compound	space group	system	method	result	observed
ordered In0.5Ga0.25Al0.25Sb	P-4m2	cadmium atom occupying an indium lattice site (site 2 of 3), 1 out of 8	r2SCAN meta-GGA	lattice constant a 4.464 Å; lattice constant c 25.67 Å; mean distance from the doped site to its 4 nearest neighbours 2.805 Å; change in volume per atom -0.290 %	-
bcc Fe	Im-3m	-	r2SCAN meta-GGA	lattice constant a 2.863 Å	a = 2.87 Å (298 K)